Calculated properties

the aqueous cleavage of the Si-O bond of Si(OH)3-OSi(OSiH3)3 (a cluster model of SiO2) by F⁻ (3 further explicit waters, etchant at 1 mol/L, associative path) was studied in r²SCAN-D4/SMD//B3LYP-D4 (remark: this method missed its lab check), where its Gibbs free energy of activation ΔG‡ at 25 °C for the greatest climb from the reactants or any previously reached minimum equals 36.6 kJ/mol and its log10 of the reaction rate per bond in 1/s from the Eyring equation at 25 °C with 1 M etchant equals 6.4.
the aqueous cleavage of the Si-O bond of Si(OH)3-OSi(OH)3 (a cluster model of SiO2) by water (helped by NH4⁺) (3 additional explicit water molecules, 1 M etchant, associative pathway, not the lowest path found) was studied in PBE0-D3(BJ)/SMD//B3LYP-D4 (remark: this method missed its lab check), where its Gibbs free energy of activation ΔG‡ at 25 °C for the greatest climb from the reactants or any previously reached minimum equals 85.7 kJ/mol.